Q: What does r2SCAN+rVV10 give for Pr1 Rb1 Si1 Te4 in P2₁/m?
A: The distance to the next valence band is 0.30 eV.

Task: estimate the r²SCAN result for Mg2(Se2O5)(SeO3) in P-1.
Answer: distance to the next valence band 0.02 eV

Task: estimate the r2SCAN+rVV10 result for Cd1 Cs2 Sn1 Te4 in I4̄2m.
Answer: distance to the next valence band 0.00 eV

Task: estimate the r2SCAN+rVV10 result for Cl6 Sc1 Sr1 Tl1 in P3̄1c.
Answer: distance to the next valence band 0.38 eV

Task: estimate the r2SCAN+U result for Co2O3 in R-3.
Answer: distance to the next valence band 0.01 eV

Task: estimate the r2SCAN+rVV10 result for C₁₉H₁₅NO₅ in P1̄.
Answer: distance to the next valence band 0.00 eV

Task: estimate the r2SCAN+rVV10 result for Ba2ScAlTe5 in Cmc21.
Answer: distance to the next valence band 0.00 eV

Task: estimate the r²SCAN result for K2 Na2 O4 Th1 in C2/m.
Answer: distance to the next valence band 0.24 eV

Task: estimate the r2SCAN+rVV10 result for P2 Rb3 S8 Sm1 in P2₁.
Answer: distance to the next valence band 0.06 eV

Task: estimate the r2SCAN+rVV10 result for C₁₆H₄₀Br₆Mg₄O₅ in I4̄.
Answer: distance to the next valence band 0.00 eV

Q: What does r2SCAN+rVV10 give for C₂H₈CdCl₃N in P2₁/c?
A: The distance to the next valence band is 0.00 eV.

Q: What does r2SCAN+rVV10 give for C₁₃H₈ClNO₃ in P1̄?
A: The distance to the next valence band is 0.07 eV.

Q: What does r2SCAN+rVV10 give for Cs1 K1 S3 Sn1 in C2/m?
A: The distance to the next valence band is 0.00 eV.

Q: What does r²SCAN give for Cs2 O13 Ti6 in C2/m?
A: The distance to the next valence band is 0.01 eV.

Task: estimate the r²SCAN result for Ag1 As3 S5 in C2/m.
Answer: distance to the next valence band 0.01 eV

Q: What does r²SCAN give for Li4 O6 Sb1 Y1 in C2?
A: The distance to the next valence band is 0.12 eV.

Q: What does r²SCAN give for B6 Ba2 O12 Pb1 in R3̄?
A: The distance to the next valence band is 1.05 eV.

Task: estimate the r2SCAN+rVV10 result for LiNO₃·3H₂O in Cmcm.
Answer: distance to the next valence band 0.00 eV

Q: What does r2SCAN+rVV10 give for Bi1 Cs4 Li2 Sb1 in P6̄m2?
A: The distance to the next valence band is 0.00 eV.

Task: estimate the r2SCAN+rVV10 result for K2Y2HfSe6 in C2/m.
Answer: distance to the next valence band 0.00 eV

Task: estimate the r²SCAN result for zinc chromate (ZnCrO₄) in Cmcm.
Answer: distance to the next valence band 0.08 eV

Task: estimate the r²SCAN result for Cl1 H2 O2 Pr1 in P2₁/m.
Answer: distance to the next valence band 0.07 eV

Q: What does r2SCAN+rVV10 give for C₈H₁₂Br₂N₅ORe in P1̄?
A: The distance to the next valence band is 0.14 eV.

Task: estimate the r2SCAN+rVV10 result for CsErSnI6 in P312.
Answer: distance to the next valence band 0.76 eV

Task: estimate the r2SCAN+rVV10 result for Br6 In1 Sm1 Sn1 in P312.
Answer: distance to the next valence band 1.10 eV

Q: What does r2SCAN+rVV10 give for Cd1 Cl6 Pm1 Tl1 in P3̄1c?
A: The distance to the next valence band is 0.33 eV.

Task: estimate the r2SCAN+rVV10 result for ZnGe2F6 in C2/c.
Answer: distance to the next valence band 0.36 eV

Task: estimate the r²SCAN result for CaBeTeO5 in C2/c.
Answer: distance to the next valence band 0.27 eV

Task: estimate the r2SCAN+rVV10 result for C₂₈H₂₆N₂Te₂ in P1̄.
Answer: distance to the next valence band 0.03 eV

Task: estimate the r2SCAN+rVV10 result for Cs2PbCl4 in I4/mmm.
Answer: distance to the next valence band 1.63 eV

Task: estimate the r²SCAN result for Ba3Lu2Zn5O11 in F-43m.
Answer: distance to the next valence band 0.00 eV

Q: What does r²SCAN give for Ca5NbN5 in Cm?
A: The distance to the next valence band is 0.00 eV.